First-principles data

rev-vdW-DF2 gives InTeCl [C2/m] (on the lattice of RhTeCl) a density of states N(E) averaged over approximately EF ± 0.2 eV of 0.173 states/eV per atom.
AM05 predicts that ordered Sr0.5Ca0.5NiO2 [I4/mmm, tetragonal] has a density of states N(E) averaged over approximately EF ± 0.2 eV of 0.755 states/eV per atom, a spin polarisation near the Fermi level of -62.84 % and a highest spin moment of any atom of 0.511 μ_B.
DFT (LDA) gives body-centered cubic tantalum ([001]–[110] shear strain: +2.25%) a density of states N(E) averaged over approximately EF ± 0.2 eV of 1.315 states/eV per atom, an average electron speed at the Fermi level of 6.191 10⁵ m/s, a strain energy per atom of 2.369 meV/atom and a stress in shear of 1.863 GPa.
DFT (PBEsol) predicts that CaPd3Ge [Imma, orthorhombic] (same cell size and shape as BaPd3Ge) has a density of states N(E) averaged over approximately EF ± 0.2 eV of 0.421 states/eV per atom, an isotropic shear modulus μ (Hill approximation) of 24.47 GPa, an E_Hill of 62.60 GPa, a Poisson's ratio (Voigt–Reuss–Hill average) of 0.279, a vL (polycrystal) of 3.434 km s⁻¹ and an aggregate shear-wave velocity VS of 1.900 km s⁻¹.
MVS predicts that Pd3ZrSSe4 [P3m1, trigonal] has a density of states N(E) averaged over approximately EF ± 0.2 eV of 0.620 states/eV per atom.
hybrid DFT (HSE06) gives ordered Sr0.5Ca0.5PdAl2Si [C2, monoclinic] (ε_biax = +1.2% in the (100) plane) a density of states N(E) averaged over approximately EF ± 0.2 eV of 0.221 states/eV per atom, a strain energy per atom of 2.651 meV/atom and a mean in-plane stress σ∥ (positive = tensile) of 1.718 GPa.
DFT (r2SCAN) predicts that Zn2InSb2 [I4/mmm, tetragonal] (ε_biax = +1.2% in the (110) plane) has a density of states N(E) averaged over approximately EF ± 0.2 eV of 0.297 states/eV per atom, a strain energy per atom of 0.387 meV/atom and a mean in-plane stress σ∥ (positive = tensile) of 0.317 GPa.
HSEsol gives Sc2TaCo [Imm2, orthorhombic] (ε_biax = -1% in the (010) plane) a density of states N(E) averaged over approximately EF ± 0.2 eV of 0.468 states/eV per atom, an average electron speed at the Fermi level of 4.457 10⁵ m/s, a strain energy per atom of 3.342 meV/atom and a mean in-plane stress σ∥ (positive = tensile) of -3.012 GPa.
r²SCAN+rVV10 gives Ti2VSe6 [C2/m, monoclinic] a density of states N(E) averaged over approximately EF ± 0.2 eV of 0.387 states/eV per atom, a spin polarisation near the Fermi level of 67.72 % and a highest spin moment of any atom of 1.386 μ_B.
DFT (r2SCAN) gives Mn3Fe2Pt [P3m1, trigonal] (remark: not the ground state) a density of states N(E) averaged over approximately EF ± 0.2 eV of 0.854 states/eV per atom, a spin polarisation near the Fermi level of -61.04 %, an isotropic shear modulus μ (Hill approximation) of 41.35 GPa, an E_Hill of 109.7 GPa, an elastic constant C11 of 207.7 GPa and an elastic constant C12 of 59.69 GPa.
hybrid DFT (HSE06) predicts that Y2AuPt3 [P4mm] (remark: doubtful) has a density of states N(E) averaged over approximately EF ± 0.2 eV of 0.304 states/eV per atom.
DFT (PBEsol) predicts that BaAsF [Cmcm] (remark: doubtful: the k-mesh, or the interpolation on it, may be too coarse) has a density of states N(E) averaged over approximately EF ± 0.2 eV of 0.171 states/eV per atom.
mBEEF predicts that TiCo2As2 [P-3m1] (+1.5% uniaxial strain along [1-100]) has a density of states N(E) averaged over approximately EF ± 0.2 eV of 0.680 states/eV per atom.
rVV10 predicts that NbCo2Fe [P4/mmm, tetragonal] (remark: not the ground state) has a density of states N(E) averaged over approximately EF ± 0.2 eV of 0.874 states/eV per atom, an average electron speed at the Fermi level of 3.098 10⁵ m/s, a spin polarisation near the Fermi level of -23.53 %, an isotropic shear modulus μ (Hill approximation) of 72.25 GPa, an E_Hill of 192.4 GPa and an elastic constant C11 of 247.2 GPa.
optB86b-vdW predicts that Mg3Pd4Ga2 [P-3m1, trigonal] (ε_biax = -2.4% in the (0001) plane) has a density of states N(E) averaged over approximately EF ± 0.2 eV of 0.368 states/eV per atom.
HSE06+D3(BJ) predicts that CuBiSb [I4mm, tetragonal] (same cell size and shape as CuInSb) has a density of states N(E) averaged over approximately EF ± 0.2 eV of 0.474 states/eV per atom.
DFT (PBEsol) predicts that VMnIrNi [Pmmm] (remark: doubtful) has a density of states N(E) averaged over approximately EF ± 0.2 eV of 0.792 states/eV per atom, an average electron speed at the Fermi level of 3.249 10⁵ m/s, a spin polarisation near the Fermi level of 3.77 %, a highest spin moment of any atom of 1.882 μ_B, a magnetocrystalline anisotropy K per atom (K > 0 for an easy axis) of -0.337 meV/atom and a Ku of -4.493 MJ/m³.
DFT (r2SCAN) gives Zr6CrSb2 [P-62m, hexagonal] a density of states N(E) averaged over approximately EF ± 0.2 eV of 0.850 states/eV per atom.
hybrid DFT (HSE06) gives TaPt2Al5 [I4/mmm] a density of states N(E) averaged over approximately EF ± 0.2 eV of 0.283 states/eV per atom.
hybrid DFT (HSE06) predicts that Sc4CoCu3 [P4/mmm, tetragonal] (under biaxial strain of -3.6% in the (001) plane, other dimensions fixed) has a density of states N(E) averaged over approximately EF ± 0.2 eV of 0.491 states/eV per atom and a spin polarisation near the Fermi level of 0.57 %.
SCAN gives Ni3In [I4/mmm, tetragonal] a density of states N(E) averaged over approximately EF ± 0.2 eV of 1.425 states/eV per atom and an average electron speed at the Fermi level of 1.798 10⁵ m/s.
optB88-vdW predicts that Ta3SiC [Cmcm, orthorhombic] has a density of states N(E) averaged over approximately EF ± 0.2 eV of 0.420 states/eV per atom.
DFT (PBEsol) gives ordered SrIn0.5Ga1.5Ag2 [P-4m2, tetragonal] a density of states N(E) averaged over approximately EF ± 0.2 eV of 0.460 states/eV per atom.
DFT (r2SCAN) predicts that NiPtAu2Ag4 [Pm] (-3% biaxial strain in the (001) plane) has a density of states N(E) averaged over approximately EF ± 0.2 eV of 0.428 states/eV per atom, a strain energy per atom of 25.96 meV/atom and a mean in-plane stress σ∥ (positive = tensile) of -9.172 GPa.
DFT (PBEsol) predicts that TaW2Sn [Ama2] has a density of states N(E) averaged over approximately EF ± 0.2 eV of 0.450 states/eV per atom.
mBEEF gives zirconium monoboride [Pnma, orthorhombic] a density of states N(E) averaged over approximately EF ± 0.2 eV of 0.588 states/eV per atom.
TM predicts that Hf3S2Te4 [P3m1, trigonal] has a density of states N(E) averaged over approximately EF ± 0.2 eV of 0.178 states/eV per atom.
r²SCAN+rVV10 gives CoPdSi4 [R-3m, rhombohedral] a density of states N(E) averaged over approximately EF ± 0.2 eV of 0.171 states/eV per atom.
DFT (PBEsol) gives CrVAl [I4mm, tetragonal] a density of states N(E) averaged over approximately EF ± 0.2 eV of 0.677 states/eV per atom and an average electron speed at the Fermi level of 2.755 10⁵ m/s.
DFT (PBEsol) predicts that Nd2FeCoO6 [P4/mmm, tetragonal] (at 15 GPa) (remark: doubtful: the cells may be in different spin or electronic states, so their differences needn't come from the stated change) has a density of states N(E) averaged over approximately EF ± 0.2 eV of 1.103 states/eV per atom and a spin polarisation near the Fermi level of 28.51 %.
DFT (r2SCAN) predicts that LaMnSiN [P4/nmm, tetragonal] (-1.2% [001] uniaxial strain) has a density of states N(E) averaged over approximately EF ± 0.2 eV of 0.583 states/eV per atom, a spin polarisation near the Fermi level of -36.79 % and a highest spin moment of any atom of 2.460 μ_B.
OFR2 gives HfZr2S3Te3 [Cm, monoclinic] (ε_biax = +2.4% in the (001) plane) a density of states N(E) averaged over approximately EF ± 0.2 eV of 0.136 states/eV per atom.